Simulation summary

* (11-20)-oriented BaCd2Sb2 surface in No. 164, film thickness 4.9 Å: PBE specific surface energy 0.4 J m-2
* (001)-oriented BaMoS4 surface in No. 88, film thickness 16.2 Å: PBEsol specific surface energy 0.2 J m-2
* (010)-oriented TiW7 surface in No. 65, film thickness 6.7 Å: EAM (force field) specific surface energy 2.4 J m-2
* (010)-oriented MnFe3 surface in No. 12, film thickness 6.0 Å: MEAM (force field) specific surface energy 2.1 J m-2